Simulation summary

HSE06 on r2SCAN geometries gives an O atom (bonded to 2 Ga and 1 Zn at 1.83 to 1.96 Å) in amorphous mixed oxide of indium, gallium and zinc in the atomic proportions 2:3:1 (non-defective cell, melt-quench realization 3) (remark: such values missed their lab check; a learned potential made the glass) a quadrupole coupling C_Q of ¹⁷O of 5.14 MHz.

r²SCAN gives an O atom (bonded to 2 Ga and 1 Zn at 1.84 to 1.91 Å) in amorphous Ga-Zn-O with Ga:Zn = 1:1 (non-defective cell, melt-quench realization 5) (remark: such values missed their lab check; a learned potential made the glass) a quadrupole coupling C_Q of ¹⁷O of 5.97 MHz and a field-gradient asymmetry η of 0.12.